Calculated properties

[r2SCAN+U] CaMnSnO4 [Pmc21]: density ρ = 5.48 g/cm3, formation energy with respect to competing phases = 25 meV atom⁻¹